hydroxylated (-111) surface of monoclinic HfO2 with 2.3 terminal and 2.3 bridging OH groups per nm², surface Hf atom (bonded to 6 O, and to Cl of the adsorbate; 1.6 Å below the adsorbate-free surface's top heavy atom; one of 2 alike) beside intact adsorbed HfCl4, surface concentration Γ = 0.76 nm⁻²
functional: r²SCAN ΔSCF on r²SCAN+rVV10 geometries
remark: its lab check passed, but had no case like this; partly dissociated, with a bond stretched by over 18%; at best metastable, as a reacted form is lower; a bond of the surface opens; less sure for a transition metal in a compound
Hf 4f7/2 CLS relative to the substrate component: 0.18 eV
Hf 4f7/2 CLS in the initial-state approximation, relative to the substrate peak: 0.12 eV
relaxation contribution to the Hf 4f7/2 chemical shift with respect to the substrate peak: 0.06 eV